| compound | case | theory | remark | result |
|---|---|---|---|---|
| amorphous 2:2:1 indium-gallium-zinc oxide | O atom (bonded to 1 In and 2 Ga; 3.44 Å from the defect) at interstitial H (charge -1; as a hydroxyl; nearest metals In at 2.6 Å, In at 2.8 Å, In at 2.9 Å, Ga at 3.0 Å and In at 3.1 Å) | LAK on r²SCAN geometries | such values missed their lab check; a learned potential made the glass; the structure isn't a minimum in HSE06; metals trap two of the electrons, and in HSE06 such forms are almost never as stable as charge +1; includes a lasting rearrangement of the glass | quadrupole coupling C_Q of ¹⁷O 5.10 MHz |
| an isolated pair of neutral Lu and Hf atoms | lowest electronic state found | scalar-relativistic r²SCAN | - | energy of the next electron configuration found above the lowest (0.4 Å apart) 0.47 eV; energy of the next electron configuration found above the lowest (0.45 Å apart) 0.56 eV; energy of the next electron configuration found above the lowest (0.5 Å apart) 0.27 eV; energy of the next electron configuration found above the lowest (0.7 Å apart) 0.73 eV; energy of the next electron configuration found above the lowest (0.8 Å apart) 0.71 eV; energy of the next electron configuration found above the lowest (0.9 Å apart) 0.34 eV |
| ionizing collision of an electron with a free CCl2BrI molecule producing CCl2Br + I⁺ + 2e | - | r²SCAN-D4//ωB97X-D3(BJ) | - | thermochemical threshold energy at 0 K 11.80 eV |
| the reaction SiH2* → SiH* + H* on Mo(110) | - | rev-vdW-DF2 | - | Si-H distance in the transition state (breaking bond) 2.17 Å; magnitude of the transition state's imaginary frequency (rigid slab) 480 cm-1; net Bader charge on the adsorbate in the transition state -0.49 e; zero-point correction to the forward barrier -0.05 eV |
| product complex of the gas-phase reaction Si(CH3)3(NHSi(CH3)3) + HOSiH2OSiH2OH → Si(CH3)3(OSiH2OSiH2OH) + Si(CH3)3(NH2) | singlet; second reactant: a molecular model of a pair of neighbouring silanols; surface modeled: silica | ωB97X-D3(BJ) | - | entropy at 298 K and 1 bar relative to the separated reactants -190.3 J/(mol K); total Hirshfeld charge on the first reactant's atoms 0.22 e |
| a free-standing (011) film of 8 cation layers cut from polar orthorhombic (Pca21) ZrO2 | polar axis c, with 5 H2O taken up on each face per 38 Å² cell | r²SCAN on r²SCAN+rVV10 geometries | not checked against measurements | energy of the crystal that it was cut from relative to the bulk monoclinic (P21/c) phase 50.0 meV per cation |
| a-InGaZnO4 (low density, 5.24 g/cc) | random atom, defect-free | r²SCAN ΔSCF | not checked against measurements; a learned potential made the glass | core-level O 1s binding-energy shift (relative to its element's mean in the defect-free film, mean over 64 sites) 0.03 eV; core-level O 1s binding-energy shift (relative to its element's mean in the defect-free film, lowest of 64 sites) -0.76 eV; core-level O 1s binding-energy shift (relative to its element's mean in the defect-free film, highest of 64 sites) 0.83 eV; scatter (1σ) of the core-level O 1s binding-energy shift (over 64 sites) 0.41 eV; core-level O 1s binding-energy shift (relative to its element's mean in the defect-free film, mean over the 6 sites where it's bonded to 2 Ga and 1 Zn) 0.20 eV; core-level O 1s binding-energy shift (relative to its element's mean in the defect-free film, mean over the 3 sites where it's bonded to 3 Ga) 0.58 eV |
| reaction MoO2Cl2(g) + SiH2Cl2(g) → MoO2(SiHCl2)Cl(g) + HCl(g) | - | transition-state theory with Eckart tunneling on PW6B95-D3(BJ)//ωB97X-D3(BJ) | not checked against measurements | log10 of the rate constant in cm³ molecule⁻¹ s⁻¹ (100 °C, high-pressure limit) -37.4; log10 of the rate constant in cm³ molecule⁻¹ s⁻¹ (200 °C, high-pressure limit) -32.6; log10 of the rate constant in cm³ molecule⁻¹ s⁻¹ (300 °C, high-pressure limit) -29.4; log10 of the rate constant in cm³ molecule⁻¹ s⁻¹ (400 °C, high-pressure limit) -27.1 |